Computed values

Q: What does HSE06 give for a lead dopant on a gallium site (4-fold site) in Ba$_2$Au$_4$ZnGa$_3$ (C222) (1 in 9)?
A: The mean density of states in a window of roughly ±0.4 eV centred on E$_F$ is 0.415 states/eV per atom.

Q: What does TASK give for a neutral C interstitial in MnPdNi2 (P4/mmm) (32-atom cell)?
A: The mean density of states in a window of roughly ±0.4 eV centred on E$_F$ is 0.591 states/eV per atom, the spin polarization P close to the Fermi level is -48.88 %, the net spin magnetic moment per cell is 42.19 μB and the largest atomic spin magnetic moment is 3.955 μB.

Task: estimate the PBEsol result for Y$_2$PdAuAl$_4$ (Amm2).
Answer: mean density of states in a window of roughly ±0.4 eV centred on E$_F$ 0.298 states/eV per atom

Q: What does HSE03 give for ordered W$_{1.5}$Mo$_{1.5}$Al (Pmm2)?
A: The mean density of states in a window of roughly ±0.4 eV centred on E$_F$ is 0.366 states/eV per atom.

Task: estimate the r2SCAN result for TiCu$_2$Ag$_6$ (Immm).
Answer: mean density of states in a window of roughly ±0.4 eV centred on E$_F$ 0.555 states/eV per atom, spin polarization P close to the Fermi level 29.35 % and largest atomic spin magnetic moment 1.294 μB

Q: What does PBEsol give for a platinum dopant on a titanium site in Tl$_2$InTiCl$_6$ (R$\bar{3}$) (1 in 4)?
A: The mean density of states in a window of roughly ±0.4 eV centred on E$_F$ is 0.403 states/eV per atom, the spin polarization P close to the Fermi level is 65.35 % and the largest atomic spin magnetic moment is 0.646 μB.

Q: What does HSE06 give for MgYZn$_4$ (P6/mmm) (remark: doubtful: it relaxed to a cell whose proportions differ from the given one's by over 8%)?
A: The mean density of states in a window of roughly ±0.4 eV centred on E$_F$ is 0.363 states/eV per atom.

Task: estimate the N12 result for Au substituting for Mo (site 2 of 2) in MoN (P63/mmc) (1 in 16).
Answer: mean density of states in a window of roughly ±0.4 eV centred on E$_F$ 0.462 states/eV per atom

Q: What does PBEsol give for a hafnium dopant on an aluminum site in tetragonal Pt$_3$Al (P4/mbm) (1 in 8)?
A: The mean density of states in a window of roughly ±0.4 eV centred on E$_F$ is 0.548 states/eV per atom.

Q: What does r2SCAN give for Sn substituting for Au in L10 AuCu (P4/mmm) (1 in 16)?
A: The mean density of states in a window of roughly ±0.4 eV centred on E$_F$ is 0.274 states/eV per atom.

Task: estimate the HSE06 result for neutral antisite indium on the silver sublattice (11-fold site) in LaAg$_3$In$_2$ (P6$_3$/mmc) (36-atom cell).
Answer: mean density of states in a window of roughly ±0.4 eV centred on E$_F$ 0.319 states/eV per atom

Task: estimate the HSE06 result for a neutral Ba vacancy in Ba2InGa7 (P-4m2) (30-atom cell).
Answer: mean density of states in a window of roughly ±0.4 eV centred on E$_F$ 0.264 states/eV per atom